Simulation summary

- a-ZrO2/a-Al2O3 interface with a nearby oxygen vacancy, layer: amorphous ZrO2, distance from interface 1: 2.0 Å, bonded atoms: 3 Zr: hybrid DFT (HSE06) (remark: one site in one model; the glass itself may hold the carrier; a lower electronic state wasn't relaxed; not converged with the cell's size; this method missed its lab check) vertical level above valence band of amorphous ZrO2 (charge -2 to -1) 4.11 eV, relaxation energy after the vertical transition (charge -2 to -1) 0.75 eV, mass-weighted displacement ΔQ between the charge states (-1/-2) 3.8 amu^½ Å